Compound  Space group  Case  Theory  Remark  Result
Al3InAs4  P-43m  -  DFT-PBEsol  -  aggregate shear-wave velocity V_S 2.885 km/s; θ_D from elastic constants 331.2 K
Zr3Tl  Pm-3n  Bi substituting for Tl, 1 in 8  DFT-PBE  doubtful: it includes the strain energy of another functional's geometry  energy of substitution -0.21 eV